Calculated properties

Formula, Symmetry, System, Theory, Remark, Result
Fe4Pd3, "I4/mmm, tetragonal", -, MACE-MPA-0 (machine-learned potential), -, Hill-averaged shear modulus G_H 61.81 GPa; Hill Young's modulus E_H 164.0 GPa; c11 262.2 GPa; c12 68.58 GPa; c13 139.8 GPa; c33 200.1 GPa
CdSiSbAs, "I2_12_12_1, orthorhombic", -, BEEF-vdW, -, volume 28 Å3/atom
Ba2SrSb2, "P-3m1, trigonal", -, HSE06, -, volume 43 Å3/atom
Sc2Fe3Ir, "R-3m, rhombohedral", magnetic moments in a 120° arrangement, PBEsol, -, avg. NN distance r_NN 2.580 Å
La2CrAlO6, P4/mmm, -, r2SCAN, not the ground state, effective mass of electrons 0.66 m_e
cubic CsPbCl3, Pm-3m, "-3% biaxial strain in the (001) plane, other dimensions held", PBEsol, -, avg. NN distance r_NN 2.960 Å; minimum first-shell distance around Cs 3.844 Å; first-shell Cs bond distance (max.) 3.904 Å
Mo7Ru, "Im-3m, cubic", lattice fixed to that of V7Ru, r2SCAN, -, incompressibility 507 GPa
FeNbGe2, "Pmmn, orthorhombic", ↑↓↑↓ spin order, rev-vdW-DF2, -, magnetization M 0.0 Bohr magnetons per atom